First-principles data

an O vacancy near the interface of amorphous SiO2 on amorphous InGaZnO4, 6.3 Å into the amorphous InGaZnO4 from interface 2, at a site bonded to 2 In + 2 Zn by r²SCAN (remark: one site in one model; shallow levels aren't counted; a lower structure may be missing) -> stable defect charge from VBM to CBM of amorphous InGaZnO$_4$ 2 e